| Compound | Symmetry | Theory | Result |
|---|---|---|---|
| yttrium titanium fluoride YTiF₇ | P2₁/c | r2SCAN | stiffness coefficient c44 63.6 GPa; stiffness coefficient c55 49.8 GPa; stiffness coefficient c66 43.1 GPa; stiffness coefficient c15 19.2 GPa; stiffness coefficient c25 -19.2 GPa; stiffness coefficient c35 0.7 GPa |
| titanium silver boride TiAgB | P3̄m1 | r2SCAN | worst-axis ρ0λ 40.5 ×10⁻¹⁶ Ω m² |
| Na2BeGeSe4 | I-4 | r2SCAN | conduction-band effective mass 1.60 m_0 |
| HfCoRuGa | F-43m | r2SCAN | interband imaginary permittivity ε″ at 0.5 eV 23; interband imaginary permittivity ε″ at 0.75 eV 26; interband imaginary permittivity ε″ at 1 eV 32; interband imaginary permittivity ε″ at 1.25 eV 30; interband imaginary permittivity ε″ at 1.5 eV 30; interband imaginary permittivity ε″ at 2 eV 19 |
| vanadium selenide VSe₂ | P6₃/mmc | r²SCAN+rVV10 | lightness in the CIE L*a*b* color space 67; CIELAB a* (+ red, − green) 4; b* 4; C* (CIELAB color) 6 |
| zirconium titanium telluride Zr₃TiTe₄ | Pmn2₁ | r2SCAN | density of states at the Fermi energy including spin-orbit interaction 0.30 per eV per atom |
| barium palladium chromium oxide Ba₂PdCrO₆ | P3̄m1 | r2SCAN | saturation magnetization 0.16 T |
| AgAuZnAl | F-43m | r2SCAN | formation energy -0.2 eV/atom |
| calcium silver chloride Ca₅AgCl₁₂ | C2/m | r²SCAN+rVV10 | mean net atomic charge of Ag from Bader analysis 0.87 e; mean net atomic charge of Ca from Bader analysis 1.59 e; mean net atomic charge of Cl from Bader analysis -0.74 e |
| zirconium vanadium nickel arsenide Zr₂VNi₄As₄ | Pm | r2SCAN | DOS at EF 0.35 per eV per atom |
| strontium lead iodide Sr₂PbI₆ | C2/m | r²SCAN shifted to the HSE06 gap+SOC | long-wavelength index of refraction 2.09; high-frequency dielectric constant 4.39; refractive index at a wavelength of 589 nm 2.23; optical birefringence (λ → ∞) 0.052; birefringence at 589 nm 0.078; V-number 9.5 |
| Ag2PbAuBr8 | P2/m | r²SCAN+rVV10 | formation energy -0.4 eV/atom |